Computed values

the aqueous conversion of [Ce(HO2)2(H2O)5]⁺ (distorted tricapped trigonal prismatic, doublet, ligand bound by 2 O and 2 OH, protonated at coordinated O ×2) to [Ce(HO2)2(H2O)5]⁺ (dodecahedral, doublet, ligand bound by 2 O and 1 OH, protonated at O and coordinated O), ligand, in any protonation state: peroxide
functional: ωB97M-V/SMD//B3LYP-D4 with no outer waters
remark: not checked against measurements
Gibbs energy change under standard-state conditions at 25 °C: 11.5 kJ/mol